Simulation summary

Compound  Space group  Case  Method  Result
Sr<sub>2</sub>PdO<sub>3</sub>  Immm, no. 71  uniaxial strain ∥ [001]: +2%  r²SCAN  longest distance from O to its first shell of neighbours 2.075 Å; mean transverse strain -0.447 %
SnGeSi2O8  Pm  -1% biaxial strain in the (001) plane  GGA-PBEsol  longest distance from O to its first shell of neighbours 2.088 Å; strain normal to the (001) plane 1.070 %